Calculations on Ni2CoHf2Si4 (#44) with PBE yield a ΔH_f of -0.31 eV per atom.
Calculations on HfZrN2 (P4/mmm) with PET-OMat-S (machine-learned potential) yield a ΔH_f of -1.81 eV per atom.
With r²SCAN, we obtain for hexagonal barium hydride a ΔH_f of -0.60 eV per atom. Measurements on BaH2 (orthorhombic, Pnma) find a formation enthalpy of -171.5 kJ/mol (298 K).
With r²SCAN, we obtain for HfTi2VO8 (Cmmm) (remark: doubtful: it includes the strain energy of another functional's geometry) a ΔH_f of -3.25 eV per atom.
Calculations on STAS (Sr3Al3Si2TaO14) with PBE (remark: doubtful: it includes the strain energy of another functional's geometry) yield a ΔH_f of -3.13 eV per atom.
Calculations on SiO2 (silica) (#139) with MACE-MPA-0 (machine-learned potential) yield a ΔH_f of -2.97 eV per atom. When SiO2 (alpha quartz, P3121) is measured, the formation enthalpy is -910.7 kJ/mol, or -3.146 eV/atom (single crystal, 298.15 K).
Calculations on NiNb7Si8 (#6) with rSCAN (remark: doubtful: it includes the strain energy of another functional's geometry) yield a ΔH_f of -0.52 eV per atom.
Calculations on GaInS2 (#187) with MACE-MPA-0+D3(BJ) (machine-learned potential) yield a ΔH_f of -0.66 eV per atom.
With MACE-MPA-0 (machine-learned potential), we obtain for NiAgFe6 (#187) a ΔH_f of 0.23 eV per atom.
Calculations on GaInAsSb (Pmm2) with LDA yield a ΔH_f of -0.15 eV per atom.
Calculations on B2NAs (#12) with rVV10 yield a ΔH_f of -0.06 eV per atom.
With r2SCAN+D3(BJ)-ATM, we obtain for LiAgO (I4/mmm) a ΔH_f of -1.14 eV per atom.
Calculations on AlMnLa2O6 (#123) with LDA yield a ΔH_f of -3.32 eV per atom.
Calculations on zinc-blende SiGe with PBEsol yield a ΔH_f of 0.03 eV per atom.
With rev-vdW-DF2, we obtain for TaAuLiBr6 (#146) a ΔH_f of -0.99 eV per atom.
With PBE+D4, we obtain for NaCuCl2 (Amm2) (remark: doubtful: it includes the strain energy of another functional's geometry) a ΔH_f of -1.04 eV per atom.